{"formula": "GaAlSb2", "sg": "P-4m2, #115", "case": "palladium interstitial (Pd_{i}), an ordered alloy", "xc": "DD-RSH-CAM", "remark": "this charge state isn't settled", "nearest-neighbour Pd–Al distance, charge state +1 [Å]": 2.53}